{"formula": "Hf2Ge", "sg": "I4/mcm", "case": "-2% equibiaxial strain in (001)", "xc": "DFT-r2SCAN", "volume [Å³ per atom]": 19}
{"formula": "Cu2CdGeSeTe3", "sg": "Cm", "case": "+0.75% biaxial strain in the (001) plane", "xc": "DFT-r2SCAN", "volume [Å³ per atom]": 27}